Calculated properties

[PBEsol on rescaled r²SCAN geometries] cubic Mo (space group Im-3m, cubic), cleavage through a sheet of interstitial H in the (100) plane, 2.52 H per nm² or 1 per 4 primitive cells of the plane, neutral cell, cut between atomic planes 1.58 Å apart (remark: not checked against measurements; may be of another magnetic state): relaxed work of separation W_sep (both surfaces combined) = 6.55 J/m^2
[r²SCAN+rVV10//rev-vdW-DF2] the reaction Rh(acac)(CO)2* → Rh(CH3C(O)CHC(CH2)O)(CO)2* + H* on Rh(111) precovered with 7.6 CO per nm², 1.57 nm² cell, acac: acetylacetonate (remark: the same calculation in rev-vdW-DF2 missed its lab check on clean surfaces' barriers; the barrier may be far too high, as the path may not begin at the reactant's lowest pose; the slab's lower magnetic state isn't used): forward barrier E_a,fwd, referenced to the adsorbed reactant = 0.63 eV, energy of the activated complex relative to the reactant in the gas phase = -2.34 eV, ΔE_a,app (covered − clean), with gas-phase reference states = 1.28 eV
[rev-vdW-DF2] Al(CH3)ClI* → AlClI* + CH3* on the Al/Cu-terminated η2-CuAl(001) surface, indexed with b < c < a (remark: this method missed its lab check; no saddle was found on the path): top of the proposed energy profile, referenced to the adsorbed reactant = 0.56 eV, maximum energy along the proposed reaction path, relative to the gas-phase reactant = -1.58 eV
[DD-r²SCAN] monoclinic HfO2 (space group P2_1/c, monoclinic), N–Ta complex (N_O–Ta_Hf), on the O site with 3 Hf neighbours at a mean 2.08 Å, net spin 1 μB at charge +3 and 0 μB at charge +2, in a metastable form at charge +3 (remark: one charge is never the lowest (negative U); the pair isn't bound at some charges; such values missed their lab check): 0 K emission peak width (FWHM) for capture of a CBM electron by the +3 charge state = 0.58 eV
[r²SCAN+rVV10] a-InGaZnO4 with 6.9 surface OH sites per nm², gain peak (mostly the O-H stretch of hydrogen-bonded OH bonded to Ga) in the infrared difference spectrum (after less before, reacting groups only, field normal to the surface, 20 cm-1 line width) of the step O-SnMe3* + H2O → O-SnMe2(OH)* + CH4 (earlier: SnMe4 binds at O-H and loses Me as CH4), 1.2 nm² cell (remark: not checked against measurements; one small patch, and a learned potential made the glass; the product may have lower forms): per-cell gain in infrared absorption intensity, given as that of one equally tall line = 45 km/mol
[transition-state theory with Eckart tunneling on PBE0-D3(BJ)//ωB97X-D3(BJ)] gas-phase ligand exchange Rh(Me-amd)(CO)2 + GeH4 → RhH(CO)2 + GeH3N(C(CH3)(NCH3))(CH3), Me-amd: N,N'-dimethylacetamidinate (remark: not checked against measurements): log10 k_HPL at 100 °C (k in cm³/molecule/s) = -24.5, log10 k_HPL at 200 °C (k in cm³/molecule/s) = -20.9, log10 k_HPL at 300 °C (k in cm³/molecule/s) = -19.2, log10 k_HPL at 400 °C (k in cm³/molecule/s) = -18.4
[r²SCAN + T-matrix] ZnO, interstitial Ni, charge +2, 2 unpaired electrons (remark: not checked against measurements; the defect's scattering is probably a little low; a charged defect's resonance can depend on the cell's size; leaves out scattering by the defect's spin or reorientation): lowest resonant phonon-scattering frequency, sharp or broad, from the scattering phase shifts = 2.2 THz
[r2SCAN] GaN, B–Sc complex (B_Ga–Sc_Ga), charge +1, Cs symmetry, local vibrational mode: the 7th highest of 8, in a phonon gap (remark: its lab check passed, but had no case like this): harmonic wavenumber = 426 cm-1, mode wavenumber in the harmonic approximation (defect B as B-10 rather than B-11) = 430 cm-1, harmonic wavenumber after ¹⁴N → ¹⁵N isotope substitution at an N site 1.49 Å from the defect B atom = 421 cm-1